First-principles data

β-gallium sesquioxide, Al_Ga–H_i, charge +1, at a 6-fold site of Ga, Cs symmetry; r2SCAN; bond length r(H–O) in the defect centre 0.973 angstrom; H···A distance (A = nearest acceptor faced by the defect H, here O) 2.2 angstrom; interatomic distance d_Al–O from the defect Al, averaged over 3 adjacent O atoms 1.888 angstrom; net spin magnetic moment 0 Bohr magnetons
InGaZnO4 in P2/m, Li on Zn's site next to interstitial H, Ga and Zn ordered in rows, charge 0, C1 symmetry; RPBE at r2SCAN's lattice; bond length r(H–O) in the defect centre 1.013 angstrom; H···A distance (A = nearest acceptor faced by the defect H, here O) 1.614 angstrom; bond length r(Li–H) in the defect centre 1.799 angstrom
alpha-aluminum(III) oxide in R-3c, No. 167, Mg_Al–H_i, charge +2, C1 symmetry; r2SCAN; bond length r(H–O) in the defect centre 0.996 angstrom; H···A distance (A = nearest acceptor faced by the defect H, here O) 1.692 angstrom; net spin magnetic moment 2 Bohr magnetons
α-quartz silicon(IV) oxide, Zr_Si–H_i, charge +1, C1 symmetry; HSE06 at r2SCAN's lattice; bond length r(H–O) in the defect centre 0.986 angstrom; H···A distance (A = nearest acceptor faced by the defect H, here O) 1.942 angstrom
monoclinic hafnium(IV) oxide, S_O–H_i, charge +1, at a 3-fold site of O, C1 symmetry; PBEsol at r2SCAN's lattice; bond length r(H–O) in the defect centre 0.993 angstrom; H···A distance (A = nearest acceptor faced by the defect H, here O) 1.835 angstrom
anatase titanium(IV) oxide in I4_1/amd, No. 141, H_i–H_i, charge +2, C2h symmetry; r2SCAN; length of the 2nd shortest H–O bond at the defect center 0.976 angstrom; H···O distance from the other of the defect's two H atoms to the nearest acceptor it faces 2.138 angstrom; d_min(H–O) at the defect 0.976 angstrom; H···O distance from one of the defect's two H atoms to the nearest acceptor it faces 2.138 angstrom; net spin magnetic moment 0 Bohr magnetons
monoclinic zirconium(IV) oxide, F_i–H_i, charge 0, C1 symmetry; r2SCAN (remark: the structure may be metastable in r2SCAN); bond length r(H–O) in the defect centre 0.970 angstrom; H···A distance (A = nearest acceptor faced by the defect H, here O) 1.864 angstrom; d_min(F–Zr) at the defect 2.139 angstrom; net spin magnetic moment 0 Bohr magnetons
monoclinic hafnium zirconate in Pc, No. 7, La_Hf–H_i, polar orthorhombic phase, Hf and Zr in alternate (001) planes, charge 0, C1 symmetry; HSE06 at r2SCAN's lattice; bond length r(H–O) in the defect centre 0.969 angstrom; H···A distance (A = nearest acceptor faced by the defect H, here O) 1.928 angstrom